Computed values

Calculations on the vacancy–magnesium complex (V(N)–Mg(B)) in hexagonal BN (at the measured lattice, charge +1, spin 1/2, about Cs symmetry, nucleus: B with 3 N at 1.42 to 1.44 Å, 1.42 Å from the atom with the most spin, mean of 2 alike) with hybrid DFT (HSE06) (remark: in a test radical the isotropic part was over 25% off the all-electron value) yield a smallest-magnitude principal value of the ¹¹B hyperfine tensor of -6.34 MHz, a middle ¹¹B hyperfine tensor eigenvalue (ordered by magnitude) of -12.7 MHz, a boron-11 HFC principal value (largest in magnitude) of -15.0 MHz and a core spin-polarisation contribution to the ¹¹B Fermi contact term of 0.67 MHz.